At the GGA-PBEsol level, Al3Ta3N8 [Pm] (+0.75% biaxial strain in the (001) plane) shows an effective mass of electrons of 0.98 m_e.
At the r²SCAN level, ordered PdSn0.5Ge0.5 [#31] (-1% uniaxial strain along [100]) shows an average volume per atom of 18 Å3/atom.
At the GGA-PBE level, K2MgPbO4 [#216] (remark: doubtful) shows a directional harmonic mean hole mass ⟨1/mh*⟩⁻¹ of 3.810 m_e.
At the SevenNet-0 (machine-learned potential) level, CrFeZnGa [P4mm] shows a stiffness matrix element C44 of 64.69 GPa, a Poisson's ratio (Hill) of 0.345, a polycrystalline longitudinal sound velocity of 4.875 km s⁻¹, a transverse elastic wave velocity in the polycrystal of 2.372 km s⁻¹ and a Debye temperature from elastic constants of 338.5 K.
According to LDA, In2GaAl4P7 [Imm2] (+1% biaxial strain in the (001) plane) has a computed energy band gap of 1.3 eV.
According to MACE-MPA-0 (machine-learned potential), GeSiN2O [Cm] (+1% uniaxial strain along [010]) has an average volume per atom of 13 Å3/atom.
At the r²SCAN level, RhCo [#74] (remark: doubtful: it includes the strain energy of another functional's geometry) shows a ΔEf of 0.3 eV atom⁻¹.
According to HSE06, In3Ga2PAs4 [Imm2] (+6.75% shear strain between [001] and [010]) has a computed minimum vertical band gap of 0.382 eV.
At the LDA level, Au3AgIn [#156] shows a lowest q = 0 optical phonon frequency ν_opt (minus sign if imaginary) of 58.52 cm^-1.
According to LDA, CrVTe4 [#187] has a maximum spin magnetic moment on a single atom of 0.702 μ_B.
At the GGA-PBEsol level, ScBi2FeO6 [#146] (+1% biaxial strain in the (0001) plane) shows an average volume per atom of 13 Å3/atom.
According to GGA-PBEsol, a 2D sheet of ordered GaSe0.5S0.5 (remark: doubtful) has an E_vac − E_VBM of 6.1 eV.